DFT results

amorphous HfO2 with 6.7 OH/nm², reaction CoCp(CO)2 → Co(C5H5)(CO)* + CO (CoCp(CO)2 = dicarbonyl(cyclopentadienyl)cobalt), 1.19 nm² cell, gas at 10 Pa by transition-state theory on r²SCAN+rVV10 (remark: not checked against measurements; one patch of a glass that a learned potential made; other bonds change too) → Arrhenius activation energy of desorption of the gaseous product (250 °C) 0.19 eV, log10 of the prefactor of desorption of the gaseous product in s⁻¹ (250 °C) 14.7, log10 of the rate constant of desorption of the gaseous product in s⁻¹ (250 °C) 12.8